## bromellite (beryllium oxide), diffusion of oxygen-site nitrogen via oxygen vacancies, path: the lowest for long-range travel within one plane, charge -1
r²SCAN results
remark: a rival form or path lies close; not checked against measurements
lowest principal value of the saddle's elastic dipole less the ground state's orientation average (positive if it expands the crystal): 2.7 eV
middle principal value of the saddle's elastic dipole less the ground state's orientation average (positive if it expands the crystal): 3.6 eV
highest principal value of the saddle's elastic dipole less the ground state's orientation average (positive if it expands the crystal): 12.9 eV

## theta-alumina, helium hopping between interstitial positions, path: the lowest for long-range travel along one line, charge 0
HSE06 results
remark: not checked against measurements
lowest principal value of the saddle's elastic dipole less the ground state's orientation average (positive if it expands the crystal): -1.4 eV
middle principal value of the saddle's elastic dipole less the ground state's orientation average (positive if it expands the crystal): 0.3 eV
highest principal value of the saddle's elastic dipole less the ground state's orientation average (positive if it expands the crystal): 9.5 eV

## zircon-type hafnium silicate, tantalum hopping between interstitial positions, path: the lowest for long-range travel along one line, charge +2
r²SCAN results
remark: a rival form or path lies close; the supercell may bias an open shell's anisotropy; not checked against measurements
lowest principal value of the saddle's elastic dipole less the ground state's orientation average (positive if it expands the crystal): -8.8 eV
middle principal value of the saddle's elastic dipole less the ground state's orientation average (positive if it expands the crystal): 2.7 eV
highest principal value of the saddle's elastic dipole less the ground state's orientation average (positive if it expands the crystal): 7.5 eV

## zinc-blende gallium arsenide [#216], diffusion of gallium-site scandium via gallium vacancies, path: the lowest for long-range travel, charge -3
PBEsol results
remark: a rival form or path lies close; the same calculation in r2SCAN missed its lab check
lowest principal value of the saddle's elastic dipole less the ground state's orientation average (positive if it expands the crystal): -5.4 eV
middle principal value of the saddle's elastic dipole less the ground state's orientation average (positive if it expands the crystal): 0.9 eV
highest principal value of the saddle's elastic dipole less the ground state's orientation average (positive if it expands the crystal): 3.1 eV